Simulation summary

## unimolecular gas-phase decomposition of V(OH)$_4$ to V(OH)$_3$ + OH
PBE0-D3(BJ)//ωB97X-D3(BJ) results
remark: not checked against measurements
0 K bond dissociation energy: 3.81 eV

## amorphous InGaZnO$_4$ generated with a cooling rate of 270 K/ps, H atom (neighbours Zn at 1.68 Å (which has 4 O), Zn at 1.70 Å (4 O); nearest O at 2.40 and 2.42 Å) at interstitial H (charge 0; as H on metal; nearest metals Zn at 1.7 Å, Zn at 1.7 Å, Zn at 2.6 Å, Zn at 2.7 Å and Zn at 3.0 Å)
HSE06 on r²SCAN geometries results
remark: a learned potential made the glass; this form is never the stable one in HSE06
s-projected atomic spin population (PAW sphere): 0.166 electrons

## gaseous Au(N2)⁺, rearranged, cation of: (dinitrogen)gold
ωB97M-V//ωB97X-D3(BJ) results
multiplicity of the electronic ground state: 1

## gaseous TiC10H27N3Si, the monomer of Ti2(C6H15NSi)2(NMe2)4 (C6H15NSi has SMILES CC(C)(C)[Si](C)(C)[N-2]), from the crystal with space group P21/c, 2 formula units per primitive cell
rev-vdW-DF2 results
permanent electric dipole moment (μ): 3.56 D
harmonic frequency of the softest vibrational mode: 13 cm⁻¹

## CoSi2 (space group Fm-3m), free-standing 1.53 nm thick (111) film, 15 atomic layers, both faces Si-terminated and cut 0.77 Å above the next Co layer, 300 K, current along [1-21]
PBEsol on rescaled r²SCAN geometries results
remark: not checked against measurements
ballistic conductance per unit width: 15.4 G₀/nm
area-specific ballistic conductance G$_{bal}$/A: 0.779 ×10¹⁵ S/m²
area-normalized ballistic conductance relative to bulk: 0.952
(σ/τ)/(σ/τ)_bulk at equal constant τ: 0.794

## 4H-SiC, point defect Mn$_{\mathrm{i}}$, using elemental reference phases for the atomic chemical potentials
HSE results
remark: a lower state may be missing; a hybrid suits this metal reservoir poorly; not checked against measurements
formation energy (E$_F$ = E$_g$/2): 5.02 eV
favoured charge state with the Fermi energy at the middle of the band gap: 1 e
formation energy at the VBM for charge state +2: 2.49 eV
formation energy at the VBM for charge state +1: 3.45 eV
formation energy at the VBM for charge state 0: 6.01 eV
formation energy at the VBM for charge state -1: 8.75 eV

## the gas-phase dissociative ionization e⁻ + GaMe(SMe) → Ga(SMe) + CH3⁺ + 2 e⁻
PBE0-D3(BJ)//ωB97X-D3(BJ) results
remark: not checked against measurements
E$_{th}$ (thermochemical, 0 K): 11.23 eV

## H/Si(001)-(2×1), H-covered everywhere but the reaction site, reaction Cl* + H* → HCl(g) (recombinative desorption) at neighbouring atoms of two dimers in one row (Si-Cl and Sn-H), 2.36 nm² surface cell
HSE06-D3(BJ)//r²SCAN+rVV10 with a CCSD(T) cluster correction results
remark: not checked against measurements
ΔE(ads. products), pre-desorption reaction energy: 2.27 eV

## a-In-Ga-O (cation ratio In:Ga = 3:1), In atom (bonded to 5 O; to 7 O without the defect; 3.91 Å from the defect) at an O vacancy holding two H (charge +2; as one H on metal and a hydroxyl; the missing O was bonded to 1 In and 2 Ga; nearest metals In at 1.8 Å, Ga at 1.8 Å, Ga at 2.7 Å, Ga at 2.9 Å and Ga at 3.5 Å)
LAK on r²SCAN geometries results
remark: such values missed their lab check, which had only other elements; a learned potential made the glass
¹¹⁵In quadrupole coupling C_Q (eQV_zz/h): -219 MHz

## an extra Sn atom in hydrogenated amorphous silicon nitride (SiN:H) with 20% H, charge +4, mean over cells' lowest sites
r²SCAN results
remark: this method missed its lab check; the glass is a bond-switching model; the guest binds to a flaw of the glass in some cells
distance from Sn to its nearest neighbor: 2.14 angstrom

## RuF₄/Ru(0001)
rev-vdW-DF2 results
remark: some starts fell apart, so it may be short-lived
shortest bond between an Ru atom of the adsorbate and an Ru atom of the surface: 2.23 angstrom
shortest adsorbate-to-substrate F–Ru bond distance: 2.21 angstrom
d$_{max}$(Ru-F) within the adsorbate: 2.05 angstrom

## neutral Al atom interacting with a second neutral Al atom in vacuum, energetically lowest electronic state obtained
scalar-relativistic r²SCAN results
ΔE from the lowest to the next-lowest electronic configuration found at R = 0.1 Å: 0.05 eV
ΔE from the lowest to the next-lowest electronic configuration found at R = 0.15 Å: 0.07 eV
ΔE from the lowest to the next-lowest electronic configuration found at R = 0.2 Å: 0.63 eV
ΔE from the lowest to the next-lowest electronic configuration found at R = 0.25 Å: 0.87 eV
ΔE from the lowest to the next-lowest electronic configuration found at R = 0.4 Å: 0.77 eV
ΔE from the lowest to the next-lowest electronic configuration found at R = 0.45 Å: 0.79 eV

## freestanding (201)-oriented antipolar Pbca HfO$_2$ thin film with a thickness of 5 cation layers, clean slab, indexed to a 10.0 × 5.2 × 5.0 Å bulk cell
r²SCAN on r²SCAN+rVV10 geometries results
remark: not checked against measurements; it may have no barrier to the lower form; only metastable
surface energy γ (mean of both faces): 1.7 J/m2
energy with respect to the bulk monoclinic (P21/c) phase: 843.4 meV per cation
vacuum-level difference ΔE$_{vac}$ between the two sides (absolute value): 0.33 eV

## fragmentation of an isolated Mo(C$_2$H$_4$)(CO)$_5$ molecule into Mo(C$_2$H$_4$)(CO)$_4$⁻ and CO upon electron attachment
ωB97M-V//ωB97X-D3(BJ) results
remark: not checked against measurements
E$_{th}$ (thermochemical, 0 K): -0.06 eV

## In-Ga-Zn oxide (amorphous, 4:2:3 metal atomic ratio), Ga atom (bonded to 5 O; 3.25 Å from the defect) at an O vacancy holding one H (charge +1; as H on metal; the missing O was bonded to 2 In and 1 Ga; nearest metals Ga at 1.7 Å, In at 2.2 Å, In at 2.3 Å, Zn at 2.7 Å and Zn at 3.5 Å)
HSE06 on r²SCAN geometries results
remark: such values missed their lab check; a learned potential made the glass
⁷¹Ga C_Q: 10.7 MHz

## 4-formula-unit perovskite SrTiO$_3$ cell containing 1 In in place of Ti and 1 H on interstitial sites, most favorable arrangement found, P1 symmetry, no external stress
r²SCAN+rVV10 results
remark: not checked against measurements
maximum O displacement from the ideal position: 0.68 angstrom
mean H–X distance (X = bonded atom): 0.998 angstrom
minimum bond length around H: 0.998 angstrom
effective coordination number (ECoN) of H: 1

## SiO$_2$ on strain-relaxed Si$_{0.25}$Ge$_{0.75}$(001), mean line of the regular O atoms inside the amorphous SiO2 in a stack
HSE06 ΔSCF results
remark: one small model of the interface; the alloy is an ordered stand-in
energy separation between the O 1s core level and the Si$_{0.25}$Ge$_{0.75}$ VBM, after calibration to one experimental XPS peak: 532.89 eV

## a 6-atom Ta cluster on monolayer 1T-HfS2, unreacted with the surface
r²SCAN+rVV10 results
remark: this method missed its lab check; rests on an intact structure that is metastable against reacting with the surface
energy of the heaped or upright form less the flat-lying form: -1.89 eV

## bare NiAl(110) surface, I atom (bonded to Si, and to Ni of the surface) of intact adsorbed SiI4, θ = 1.08 nm⁻²
r²SCAN ΔSCF on r²SCAN+rVV10 geometries results
remark: its lab check passed, but had no case like this; at best metastable, as a reacted form is lower
I 3d5/2 binding energy (referenced to the Fermi level, calibrated to one measured line): 620.20 eV

## HCl_ads on iridium (111)
rev-vdW-DF2 results
remark: this method missed its lab check
E$_{ads}$ (negative if bound): -0.27 eV

## fcc Rh(111) under a thin melt-quenched SiC layer, layer of 44 atoms per nm², mean of 2 samples, 100 Å² surface cell
r²SCAN + Boltzmann transport results
remark: this method missed its lab check; a learned potential made the layer
1 - p (0 for a specular surface): 0.861
surface-scattering contribution to the resistivity–thickness product per surface, thick-film limit: 4.46 μΩ cm nm

## fcc-Ag(111) with post-deposition-annealed O, 4.3 atoms/nm² placed at random, arithmetic mean, n = 2 samples, simulation cell 117 Å² in area
r²SCAN results
remark: some of the deposited atoms didn't stay
d(Ag–O), mean over bonds between added atoms and substrate: 2.17 angstrom

## unimolecular gas-phase decomposition of the rearranged BH$_3$(CO) monocation to BH$_2$(CO)⁺ + H
ωB97M-V//ωB97X-D3(BJ) results
remark: not checked against measurements
0 K dissociation energy: 1.34 eV

## amorphous SiO$_2$ film surface with an areal OH density of 4.1/nm², reaction O-H* + LaCp3 → O-La(C5H5)2* + CpH (LaCp3 = tris(cyclopentadienyl)lanthanum), 1.45 nm² supercell
r²SCAN+rVV10 results
remark: one patch of a glass that a learned potential made; the slab has a lower form
ZPE correction to the transition-state energy, relative to the separated reactants: -0.10 eV